PBE gives ordered Mg0.5Cd0.5S0.5Se0.5 (P3m1, #156) (under biaxial strain of +1.2% in the (10-10) plane) a strain energy per atom of 1.541 meV per atom and a ⟨σ∥⟩ (tension positive) of 0.865 GPa.

GW (G0W0@PBE) gives ordered In0.5Ga0.5S0.5Se0.5 (P3m1, #156) a theoretical band gap of 1.46 eV.

PBE predicts that Ba4AlSn3 (Pmm2, #25) (under biaxial strain of +3.6% in the (001) plane, other dimensions fixed) has an avg. NN distance rNN of 3.374 Å, a shortest Sn nearest-neighbour distance of 2.948 Å and a largest Sn–ligand distance in the first coordination shell of 3.048 Å.

PBE gives ordered Sn0.25Ge0.5Si0.25O2 (P3, #143) a theoretical band gap of 2.95 eV.